At the r2SCAN+rVV10 level, the Cu<sub>2</sub>ZnGeTe<sub>3</sub>S (001) surface in #8 (a half-occupied layer of Cu termination above Te) shows a work function of 4.78 eV. According to r2SCAN meta-GGA, the C14 Laves phase ErOs<sub>2</sub> (10-11) surface (ErOs termination above Er) has a work function of 3.07 eV. According to r2SCAN meta-GGA, the (0001) surface of Y10In3Sn3 in P-62m (ending in half a plane of Y over Y3Sn3) has a work function of 2.67 eV. At the r2SCAN meta-GGA level, the Sr<sub>2</sub>IrPd<sub>3</sub>Sn<sub>4</sub> (001) surface in #115 (Pd termination above 2 Sn) shows a work function of 4.42 eV. At the r2SCAN+rVV10 level, the Ba<sub>5</sub>Sb<sub>4</sub> (201) surface in #64 (a half-occupied layer of Ba termination above Ba and 2 Sb) shows a work function of 3.24 eV. At the r2SCAN meta-GGA level, the TiRhSi (001) surface in #62 (Ti termination above Si) shows a work function of 3.86 eV. At the r2SCAN meta-GGA level, the (001) surface of D022-TiGa3 in I4/mmm (ending in TiGa over 2 Ga) shows a work function of 4.26 eV. According to r2SCAN meta-GGA, the (10-11) surface of Er2Rh3Si in R-3m (ending in Er over Rh2Si) has a work function of 2.35 eV. According to r2SCAN meta-GGA, the V<sub>5</sub>Ge<sub>3</sub> (101) surface in #140 (V termination above Ge) has a work function of 4.25 eV. According to r2SCAN meta-GGA, the tetragonal Sr<sub>2</sub>CoOsO<sub>6</sub> (100) surface (a half-occupied layer of O termination above a half-occupied layer of O and Sr<sub>2</sub>CoOsO<sub>2</sub>) has a work function of 4.63 eV. At the r2SCAN meta-GGA level, the GdFe<sub>4</sub>Al<sub>8</sub> (110) surface in #139 (GdFe<sub>2</sub> termination above 2 Al) shows a work function of 3.46 eV. At the r2SCAN meta-GGA level, the Ho<sub>2</sub>Zn<sub>17</sub> (0001) surface in #166 (3 Zn termination above 3 Zn and 3 Zn) shows a work function of 4.45 eV. According to r2SCAN meta-GGA, the Ba<sub>2</sub>Fe<sub>2</sub>N<sub>3</sub> (110) surface in #64 (N termination above Ba) has a work function of 2.52 eV. According to r2SCAN meta-GGA, the (010) surface of Mn2FeAl in Pmmm (ending in Mn over Fe) has a work function of 3.86 eV. At the r2SCAN meta-GGA level, the (001) surface of Y5Rh4Ir in P4/mmm (ending in half a plane of Rh over Y, Rh, Y, Rh, Y and Ir) shows a work function of 3.59 eV. At the r2SCAN meta-GGA level, the Ti<sub>2</sub>Cu<sub>3</sub> (101) surface in #139 (a half-occupied layer of Cu termination above Ti) shows a work function of 4.01 eV.